Simulation summary

According to r²SCAN, YCuTe2 (space group P-3m1) has an E_form of -1.0 eV atom⁻¹.
At the SevenNet-l3i5 (machine-learned potential) level, ZrTiSi (space group P-62m) shows an E_form of -0.8 eV atom⁻¹.